{"formula": "ordered Y2NiSi0.5Ge1.5", "sg": "Cm", "xc": "WC", "remark": "doubtful: it includes the strain energy of another functional's geometry", "energy of mixing ΔE_mix (reference states: Y2NiSi2 and Y2NiGe2, both in space group C2/m) [meV/atom]": 8.811}